Computed values

r²SCAN+U predicts that VOF [Pca21, no. 29] has an energy of formation of -2.82 eV per atom. r²SCAN+U gives LiNiRuO4 [Imma, no. 74] an energy of formation of -1.46 eV per atom. r²SCAN+rVV10 predicts that Eu2GaO4 [I4/mmm, no. 139] has an energy of formation of -2.96 eV per atom. r²SCAN predicts that CsCuMo2O8 [P-3m1] has an energy of formation of -1.81 eV per atom. r²SCAN predicts that Co5Mo7N12 [P-31m, no. 162] has an energy of formation of -0.37 eV per atom. r²SCAN+rVV10 predicts that delta-AlO(OH) [Pmn21, no. 31] has an energy of formation of -2.53 eV per atom. Experiment gives AlO(OH) (boehmite, Cmcm) a formation enthalpy of -990.4 kJ/mol (298.15 K). GGA-PBEsol gives TlCuMgSe2 [I-4m2, no. 119] an energy of formation of -0.59 eV per atom. r²SCAN predicts that BaCuAs [P-6m2, no. 187] has an energy of formation of -0.90 eV per atom. r²SCAN predicts that Sc2FeIr4SiB2 [P4/mbm, no. 127] has an energy of formation of -0.88 eV per atom. r²SCAN predicts that Ga4B6O15 [R3, no. 146] has an energy of formation of -2.35 eV per atom. r²SCAN gives LiCa2Ir3 [R-3m, no. 166] an energy of formation of -0.45 eV per atom. r²SCAN predicts that Y2Pd3Si2 [Pbam, no. 55] has an energy of formation of -1.01 eV per atom.